First-principles data

* In<sub>5</sub>AlAs<sub>6</sub> (space group P-4m2, No. 115): DFT-PBE (remark: doubtful: it includes the strain energy of another functional's geometry) formation energy from the elements -0.27 eV atom⁻¹
* CdZn3S4 (space group P3m1): DFT-PBE formation energy from the elements -0.76 eV atom⁻¹
* SnTiN<sub>2</sub>Cl<sub>2</sub> (space group Pmm2, No. 25): SevenNet-0+D3(BJ) (machine-learned potential) formation energy from the elements -0.99 eV atom⁻¹
* ordered MgGa<sub>0.5</sub>In<sub>1.5</sub>O<sub>4</sub> (space group R-3m, No. 166): DFT-PBEsol formation energy from the elements -2.02 eV atom⁻¹
* VPt<sub>2</sub>Se<sub>6</sub> (space group P-3m1, No. 164): DFT (LDA) formation energy from the elements -0.44 eV atom⁻¹
* IrCo<sub>3</sub>Si<sub>4</sub> (space group R3, No. 146): DFT-PBE formation energy from the elements -0.59 eV atom⁻¹
* MnFePd<sub>6</sub> (space group Fm-3m, No. 225): AM05 (remark: doubtful: it includes the strain energy of another functional's geometry) formation energy from the elements -0.14 eV atom⁻¹
* ordered AlP<sub>0.75</sub>As<sub>0.25</sub> (space group I-42m, No. 121): rSCAN formation energy from the elements -0.74 eV atom⁻¹
* ordered Sn<sub>0.25</sub>Ge<sub>0.375</sub>Si<sub>0.375</sub> (space group P3m1, No. 156): MACE-MPA-0 (machine-learned potential) formation energy from the elements 0.10 eV atom⁻¹
* Ti<sub>3</sub>SiO<sub>4</sub> (space group Imm2, No. 44): DFT (LDA) (remark: doubtful: it includes the strain energy of another functional's geometry) formation energy from the elements -2.57 eV atom⁻¹
* ordered As<sub>2</sub>Se<sub>0.5</sub>S<sub>0.5</sub> (space group P-3m1, No. 164): MACE-MPA-0 (machine-learned potential) (remark: doubtful: it includes the strain energy of another functional's geometry) formation energy from the elements -0.02 eV atom⁻¹
* ordered Cs<sub>2</sub>Hg<sub>0.5</sub>Cd<sub>0.5</sub>Te (space group R-3m, No. 166): PBE+D3 (remark: doubtful: it includes the strain energy of another functional's geometry) formation energy from the elements -0.71 eV atom⁻¹
* ZrNbCu<sub>2</sub> (space group Pmma, No. 51): DFT-PBE formation energy from the elements 0.04 eV atom⁻¹
* Li<sub>2</sub>BiVO<sub>6</sub> (space group P4/m, No. 83): DFT-r2SCAN formation energy from the elements -1.65 eV atom⁻¹
* Sm<sub>2</sub>ZnVO<sub>6</sub> (space group P4/mmm, No. 123): DFT-PBEsol formation energy from the elements -2.58 eV atom⁻¹
* triclinic Li2H6SeSO10 (space group P1): DFT-PBEsol formation energy from the elements -1.30 eV atom⁻¹
* CsCl-type ruthenium aluminide: DFT-PBE formation energy from the elements -0.64 eV atom⁻¹; vs observed: formation enthalpy = -0.64 eV/atom
* Co<sub>4</sub>BC (space group I422, No. 97), FM ordering: DFT-PBEsol formation energy from the elements 0.04 eV atom⁻¹
* RbSn<sub>2</sub>As<sub>3</sub>O<sub>12</sub> (space group R-3, No. 148): PBEsol+D3 (remark: doubtful: it includes the strain energy of another functional's geometry) formation energy from the elements -1.35 eV atom⁻¹
* HfSnS2Se2 (space group Pm): MACE-MPA-0 (machine-learned potential) (remark: doubtful: it includes the strain energy of another functional's geometry) formation energy from the elements -0.86 eV atom⁻¹
* Zr<sub>3</sub>Al<sub>3</sub>C<sub>5</sub> (space group P6<sub>3</sub>/mmc, No. 194): SevenNet-0 (machine-learned potential) formation energy from the elements -0.59 eV atom⁻¹
* BaSrHfSnO<sub>6</sub> (space group F-43m, No. 216): DFT-PBEsol (remark: doubtful: it includes the strain energy of another functional's geometry) formation energy from the elements -2.87 eV atom⁻¹
* Al<sub>6</sub>N<sub>5</sub>P (space group Cm, No. 8): DFT (LDA) (remark: doubtful: it includes the strain energy of another functional's geometry) formation energy from the elements -1.35 eV atom⁻¹
* Cu<sub>3</sub>Al<sub>4</sub> (space group C2/m, No. 12): DFT-r2SCAN (remark: doubtful: it includes the strain energy of another functional's geometry) formation energy from the elements -0.10 eV atom⁻¹
* titanium nitride (space group P6<sub>3</sub>/mmc, No. 194): DFT-PBEsol (remark: doubtful) formation energy from the elements -1.87 eV atom⁻¹; vs observed: TiN (NaCl type, Fm-3m): formation enthalpy = -336 kJ/mol (298 K)
* ordered Sc<sub>0.25</sub>In<sub>0.25</sub>Al<sub>0.5</sub>N (space group I-4, No. 82): DFT-PBEsol formation energy from the elements -1.11 eV atom⁻¹
* ordered Sr<sub>0.5</sub>Ca<sub>0.5</sub>O (space group P-6m2, No. 187): MACE-MPA-0 (machine-learned potential) formation energy from the elements -2.85 eV atom⁻¹
* YScGa<sub>2</sub>O<sub>6</sub> (space group P2<sub>1</sub>/c, No. 14): DFT-PBEsol formation energy from the elements -2.67 eV atom⁻¹
* SnSi<sub>2</sub>O<sub>6</sub> (space group C2, No. 5): DFT-PBEsol (remark: doubtful: it includes the strain energy of another functional's geometry) formation energy from the elements -2.36 eV atom⁻¹
* 4H-silicon carbide: DFT-PBEsol formation energy from the elements -0.27 eV atom⁻¹; vs observed: formation enthalpy = -0.345 eV/atom (4H)
* KEuHfMoO<sub>6</sub> (space group F-43m, No. 216): DFT-PBEsol formation energy from the elements -2.72 eV atom⁻¹
* Cd5S4Se (space group R3m): DFT-PBE formation energy from the elements -0.63 eV atom⁻¹